Formula & Space group & System & Method & Remark & γ$_{surf}$ [J/m2] \\
\hline
Ba$_4$Be$_3$Si$_{20}$ & Pm-3n, No. 223 & (211) face & r2SCAN & - & 0.92 \\
Na$_3$BiO$_4$ & P2/c, No. 13 & (011) face & r2SCAN & - & 0.68 \\
Ba$_3$Pb$_4$Ge$_2$ & P-3m1, No. 164 & (01-12) face & r2SCAN & perhaps lowered by a distortion & 0.53 \\
NiSi$_5$ & P-3m1, No. 164 & (0001) face, without spin polarization & r2SCAN & - & 1.43 \\
vanadium(II) oxide & P6$_3$/mmc, No. 194 & (20-21) face & r2SCAN & - & 1.90 \\
TaNiB & Pnma & (112) surface, no spin & r2SCAN & - & 3.28 \\
Zr$_3$O & P6$_2$22, No. 180 & (11-20) face & PBEsol & - & 1.80 \\
RbBaHgSb & P4/nmm & (101) surface & r2SCAN & - & 0.30 \\
Mn$_2$FeO$_3$ & Ibam, No. 72 & (100) face & r2SCAN & - & 0.79 \\
LiBC$_2$O$_6$ & C2, No. 5 & (001) face & r2SCAN & may be polar & 1.75 \\
Ti$_3$Mn$_3$N & Fd-3m, No. 227 & (110) face & r2SCAN & - & 2.26 \\
BaSrRuNbO$_6$ & P6$_3$/mmc, No. 194 & (11-20) face & r2SCAN & - & 1.32 \\
MgV2O5 & Cmcm & (023) surface & r2SCAN & - & 0.92 \\
CuMn4GaSe8 & F-43m & (100) surface & r2SCAN & - & 0.35 \\
palladium(II) disulfate & I4/m, No. 87 & (110) face & r²SCAN+rVV10 & - & 0.12 \\
KAl$_3$Si & I4mm, No. 107 & (101) face & r2SCAN & - & 0.62 \\